Calculated properties

DFT-r2SCAN gives a pair of substitutional magnesium (replacing copper) and interstitial boron atoms in cubic Cu (copper) (space group Fm-3m, No. 225) (108-site supercell, pair separation 2.27 Å, 4 common host neighbors, B coordinated by 5 Cu) a shortest B-Cu distance of 1.87 Å.